At the HSE06 on r2SCAN geometries level, a Zn atom (bonded to 4 O; 2.43 Å from the defect) at an O vacancy holding one H (charge +1; as H on metal; the missing O was bonded to 1 Ga and 3 Zn; nearest metals Zn at 1.9 Å, Zn at 1.9 Å, Ga at 2.0 Å, Zn at 2.4 Å and Zn at 3.7 Å) in Ga-Zn-O in the amorphous phase (Ga:Zn at. ratio 1:1) (remark: such values missed their lab check; a learned potential made the glass) shows a quadrupole coupling C_Q of ⁶⁷Zn of 43.1 MHz.
According to DFT-r2SCAN, a Zn atom (bonded to 4 O; 3.82 Å from the defect) at an O vacancy (charge 0; the missing O was bonded to 2 In and 2 Zn; nearest metals In at 1.2 Å, Zn at 2.0 Å, In at 2.5 Å, Zn at 2.7 Å and Zn at 3.6 Å) in In-Zn-O in the amorphous phase (In:Zn at. ratio 1:5) (remark: such values missed their lab check; a learned potential made the glass) has a quadrupole coupling C_Q of ⁶⁷Zn of 12.6 MHz and a field-gradient asymmetry η of 0.51.
At the LAK on r2SCAN geometries level, a Zn atom (bonded to 4 O; 2.83 Å from the defect) at interstitial H (charge -1; as a hydroxyl; nearest metals Ga at 2.4 Å, Zn at 2.6 Å, Zn at 2.7 Å, Zn at 2.8 Å and Zn at 2.8 Å) in Ga-Zn-O in the amorphous phase (Ga:Zn at. ratio 1:5) (remark: such values missed their lab check; a learned potential made the glass; metals trap two of the electrons, and in HSE06 such forms are almost never as stable as charge +1; includes a lasting rearrangement of the glass) shows a quadrupole coupling C_Q of ⁶⁷Zn of 26.1 MHz.
At the LAK on r2SCAN geometries level, a Zn atom (bonded to 4 O; to 3 O without the defect; 3.73 Å from the defect) at an O vacancy holding two H (charge 0; as two H on metals; the missing O was bonded to 2 In and 1 Zn; nearest metals Zn at 1.8 Å, In at 1.9 Å, In at 2.4 Å, In at 3.1 Å and Zn at 3.6 Å) in In-Zn-O in the amorphous phase (In:Zn at. ratio 1:2) (remark: such values missed their lab check; a learned potential made the glass) shows a quadrupole coupling C_Q of ⁶⁷Zn of 45.7 MHz.
At the LAK on r2SCAN geometries level, a Zn atom (bonded to 4 O at 1.86 to 2.13 Å) in amorphous Ga-Zn oxide (Ga:Zn = 1:2) (defect-free, quenched sample 3) (remark: such values missed their lab check; a learned potential made the glass) shows a quadrupole coupling C_Q of ⁶⁷Zn of -30.9 MHz.
At the DFT-r2SCAN level, a Zn atom (bonded to 4 O; 2.47 Å from the defect) at an O vacancy (charge +2; the missing O was bonded to 1 In and 3 Zn; nearest metals Zn at 2.0 Å, Zn at 2.5 Å, In at 2.5 Å, Zn at 2.9 Å and Zn at 3.2 Å) in low-density a-InGaZnO$_{4}$ model with ρ = 4.75 g·cm⁻³ (remark: such values missed their lab check; a learned potential made the glass) shows a quadrupole coupling C_Q of ⁶⁷Zn of -40.5 MHz and a field-gradient asymmetry η of 0.88.